bond scission in adsorbed PH2 yielding PH* + H* on the Ni/Si termination of NiSi(010) (Miller indices for b < a < c) | rev-vdW-DF2 (remark: this method missed its lab check) | activation barrier from the adsorbed reactant: 0.17 eV
LiF(100), ligand transfer F* + AlCl(CH3)2 → CH3* + AlFCl(CH3), which hands CH3 to a top Li atom (originally bonded to 5 F), 1.18 nm² cell | r²SCAN+rVV10 (remark: this method missed its lab check on barriers; a higher saddle may lie on the way; a lower path may exist) | activation barrier (from the adsorbed state): 2.08 eV | transition-state energy (relative to the separated reactants): 0.63 eV | reverse barrier (from the adsorbed products): 0.66 eV | overall barrier (largest rise from any state to a later one, desorption included): 3.09 eV
the reaction CH3CC* + O* → CH2CC* + OH* on Ru(0001) | harmonic transition-state theory on rev-vdW-DF2 (remark: this method missed its lab check on barriers) | log10 of the forward rate constant in s⁻¹ (200 °C, per site at unit coverages): -2.5 | log10 of the forward rate constant in s⁻¹ (300 °C, per site at unit coverages): 0.1 | log10 of the forward rate constant in s⁻¹ (400 °C, per site at unit coverages): 1.9 | log10 of the backward rate constant in s⁻¹ (300 °C, per site at unit coverages): 7.2
the gas-phase dissociative electron attachment e⁻ + MoCl5(OMe2) → MoCl4(OMe2)⁻ + Cl | B2GP-PLYP-D3(BJ)//ωB97X-D3(BJ) (remark: not checked against measurements) | thermochemical threshold energy at 0 K: -0.59 eV
SiCl2SiCl3 adsorbed on the Si-terminated C54 TiSi2(111) surface | rev-vdW-DF2 | shortest bond from adsorbate Si to surface Ti: 2.61 Å | shortest bond from adsorbate Si to surface Si: 2.87 Å | longest Cl-Si bond length within the adsorbate: 2.14 Å | Si-Si bond length within the adsorbate: 2.38 Å
fcc Cu(111) / Mo-terminated W5Si3-type Mo5Si3(110) junction, listed from the bottom up, matched at 12:2 surface cells, strained by up to 1.9%, close-packed rows parallel | DFT (PBEsol) (remark: the same calculation in r2SCAN missed its lab check; an idealized interface) | work of adhesion (between the lower Cu and the upper Mo5Si3): 3.65 J/m²
a-Si3N4 with 4.3 NH2/nm² and 4.3 NH/nm², tricarbonyl(trimethylenemethane)ruthenium adsorbed on a full inhibitor layer of CF3COOH (bound by CF3COOH + NH2* → C2O2F3* + NH3; 3.4 per nm²), less one molecule per cell,, 1.16 nm² cell | transition-state theory on HSE06-D3(BJ)//r²SCAN+rVV10 (remark: not checked against measurements; one patch of a glass that a learned potential made; the slab has a lower form; with estimated vibrations) | Arrhenius activation energy of molecular desorption (250 °C): 0.55 eV | log10 of the rate constant of molecular desorption in s⁻¹ (150 °C): 11.0 | log10 of the rate constant of molecular desorption in s⁻¹ (250 °C): 12.2 | log10 of the rate constant of molecular desorption in s⁻¹ (350 °C): 13.1
pristine W(110), bis(acetylacetonato)dioxomolybdenum adsorbed on a full inhibitor layer of aniline (bound by aniline → C6H6N* + ½ H2; 2.0 per nm²), 1.48 nm² cell, gas at 10 Pa | transition-state theory on optB88-vdW//r²SCAN+rVV10 (remark: not checked against measurements; with estimated vibrations) | log10 of the equilibrium fractional coverage by the intact molecule, ignoring reactions (250 °C): 0.0
gas-phase reaction Mo(CO)5 + Si(OH)(CH3)(OSiH3)2 → MoH(OSi(CH3)(OSiH3)2)(CO)5, second reactant: a molecular model of a silanol beside a methyl; surface modeled: a low-k organosilicate | transition-state theory with Eckart tunneling on PW6B95-D3(BJ)//ωB97X-D3(BJ) (remark: not checked against measurements) | log10 of the rate constant in cm³ molecule⁻¹ s⁻¹ (100 °C, high-pressure limit): -26.0 | log10 of the rate constant in cm³ molecule⁻¹ s⁻¹ (200 °C, high-pressure limit): -24.1 | log10 of the rate constant in cm³ molecule⁻¹ s⁻¹ (300 °C, high-pressure limit): -22.8 | log10 of the rate constant in cm³ molecule⁻¹ s⁻¹ (400 °C, high-pressure limit): -21.8
O vacancy near the amorphous Al2O3/amorphous In3GaZn2O8 interface, 2.6 Å into the amorphous In3GaZn2O8 from interface 1, total charge +2, reaction: among the atoms of H in the O vacancy + H on a nearby anion, a step that breaks In-H, Zn-H and O-H and forms In-H and O-H | DFT (r2SCAN) (remark: one path at one site in one model; a more direct path may be much lower; only H's modes are counted; not checked against measurements) | zero-point correction to the forward barrier (with hydrogen): -0.108 eV | zero-point correction to the forward barrier (with deuterium): -0.076 eV | zero-point correction to the reverse barrier (with hydrogen): -0.096 eV | zero-point correction to the reverse barrier (with deuterium): -0.068 eV | zero-point correction to the reaction energy (with hydrogen): -0.012 eV | zero-point correction to the reaction energy (with deuterium): -0.009 eV
slab of Si(100)-(2×1) with one NH2 and one H bonded to every dimer, NH2 lining one side of the row and H the other, etch step (*Si)2(*SiH)Si(NH2) + HF(g) → (*Si)2(*SiH)SiF + NH3(g) (HF replacing NH2), 1.18 nm² cell | r²SCAN+rVV10 (remark: this method missed its lab check on barriers) | activation barrier (from the adsorbed state): 0.40 eV | transition-state energy (relative to the separated reactants): -0.41 eV | reverse barrier (from the adsorbed products): 0.78 eV
gas-phase dissociative electron attachment e⁻ + AlH2(OEt) → AlH2 + OEt⁻ | CCSD(T)//ωB97X-D3(BJ) (remark: not checked against measurements) | thermochemical threshold energy at 0 K: 3.36 eV
gaseous Hf(C14H24N)(C7H7) (C14H24N has SMILES Cc1c(C(C)(C)C)[n-]c(C(C)(C)C)c1C, C7H7 has SMILES C1=CC=C[CH-]C=C1), from the crystal with space group P212121, 4 formula units per primitive cell, hypothetical packing copied from the Zr analogue | rev-vdW-DF2 | dipole moment: 3.07 D | mean Hf-N bond length: 2.305 Å | mean Hf-C bond length: 2.372 Å
the gas-phase dissociation BHEt2⁺ → BHEt⁺ + C2H5 | ωB97M-V//ωB97X-D3(BJ) (remark: not checked against measurements) | dissociation energy at 0 K: 1.50 eV
gas-phase DEA channel Ga(CF3) + e⁻ → Ga⁻ + CF3 | B2GP-PLYP-D3(BJ)//ωB97X-D3(BJ) (remark: not checked against measurements; an atom's spin-orbit lowering may be too small) | thermochemical threshold energy at 0 K: 2.58 eV
a-InGaZnO4 obtained at a quenching rate of 270 K ps⁻¹, O atom (bonded to 1 In and 2 Ga; 3.04 Å from the defect) at interstitial H (charge -1; as a hydroxyl; nearest metals Zn at 2.5 Å, Ga at 2.8 Å, In at 2.9 Å, Zn at 3.0 Å and Ga at 3.1 Å) | DFT (r2SCAN) (remark: such values missed their lab check; a learned potential made the glass; metals trap two of the electrons, and in HSE06 such forms are almost never as stable as charge +1; includes a lasting rearrangement of the glass) | quadrupole coupling C_Q of ¹⁷O: 5.24 MHz | field-gradient asymmetry η: 0.38
OH-terminated amorphous SiO2 (4.1 OH nm⁻²), reaction [C4H9O3P]H* + Mo(NtBu)2(NMe2)2 → [C4H9O3P]Mo(NtBu)2(NMe2)* + HNMe2 (Mo(NtBu)2(NMe2)2 = bis(tert-butylimido)bis(dimethylamido)molybdenum) at a full inhibitor layer of butylphosphonic acid (bound by BuPO3H2 + OH* → PC4H10O3* + H2O; 3.4 per nm²), 1.45 nm² cell | optB88-vdW//r²SCAN+rVV10 (remark: not checked against measurements; one patch of a glass that a learned potential made; the slab has a lower form) | reaction energy (from the separated reactants to the adsorbed products): -1.37 eV | reaction energy (from the separated reactants to the separated products): -0.78 eV
Cu self-diffusion along the Σ13 (510)[001] symmetric tilt grain boundary in fcc Cu | DFT (PBEsol) (remark: the same calculation in r2SCAN missed its lab check) | activation energy including any defect formation (along [001]): 0.41 eV | activation energy including any defect formation (along [1-50]): 1.57 eV
h-BN (P6_3/mmc, #194), Vac(B) defect, at the measured lattice, charge -1, spin 1, about D3h symmetry, nucleus: B with 3 N at 1.43 to 1.45 Å, 3.81 Å from the atom with the most spin, mean of 3 alike | hybrid DFT (HSE06) | quadrupole coupling eQVzz/h of ¹¹B: 3.69 MHz | field-gradient asymmetry η: 0.10 | net spin on the atom (in its Voronoi cell): -0.002 electrons | net p spin on the atom (in its PAW sphere): -0.001 electrons
O(ads) on CoAl(110), Al/Co-terminated | rev-vdW-DF2 | net Bader charge on the adsorbate: -1.49 e | work function change on adsorption (one adsorbate per 0.91 nm²): 0.08 eV | highest harmonic wavenumber of the adsorbate: 487 cm-1
wurtzite GaN with Sc on 25% of the cation sites, with the dopants filling adjacent basal planes in turn, stress-free, Ga36Sc12N48 cell | DFT (LDA) (remark: not checked against measurements) | longitudinal sound speed along c at open circuit: 7.77 km/s
wurtzite GaN with Sc on 8.33% of the cation sites, (0001) film at -2% biaxial strain, one quasi-random Ga44Sc4N48 cell, lowest unconstrained path found for polarization reversal in 48 formula units | r²SCAN+rVV10 | volume per cation site (at the transition state): 22.92 Å³ | c/a ratio (at the transition state): 1.708 | calculated band gap (at the transition state): 2.6 eV
N_O in amorphous In-Ga-Zn-O (In:Ga:Zn = 2:1:3), at an O site originally bonded to Ga at 1.78 Å, Zn at 1.88 Å, Zn at 1.97 Å | DFT (r2SCAN) (remark: a learned potential made the glass; not checked against measurements, and a related check on crystals missed; the RPA puts such levels lower in energy; one site in one model) | transition level below conduction band (+1/-1): 0.14 eV
CH3OH* dissociation into CH3* and OH* on Br-precovered Mo(110) (6.2 Br/nm²), 1.12 nm² cell | harmonic transition-state theory on optB88-vdW//rev-vdW-DF2 (remark: the same calculation in rev-vdW-DF2 missed its lab check on clean surfaces' barriers; a structure isn't fully relaxed) | log10 of the forward rate constant in s⁻¹ (200 °C): 0.2 | log10 of the forward rate constant in s⁻¹ (300 °C): 2.6 | log10 of the forward rate constant in s⁻¹ (400 °C): 4.2 | log10 of the backward rate constant in s⁻¹ (300 °C, per site at unit coverages): -9.8 | log10 of the reaction probability per collision from the gas (300 °C, if the layer doesn't block it): -6.7